crystal, case, method, remark, C_Q(⁷¹Ga) [MHz], asymmetry ηQ of the quadrupole coupling tensor
InGaZnO4 (amorphous), "Ga atom (bonded to 4 O; 3.73 Å from the defect) at an O vacancy holding one H (charge -1; as H on metal; the missing O was bonded to 2 Ga and 1 Zn; nearest metals Ga at 1.9 Å, Zn at 2.5 Å, Ga at 2.9 Å, Ga at 3.1 Å and In at 3.6 Å)", r²SCAN, "such values missed their lab check; a learned potential made the glass; metals trap two of the electrons, and in HSE06 such forms are almost never as stable as charge +1; includes a lasting rearrangement of the glass", 11.5, 0.12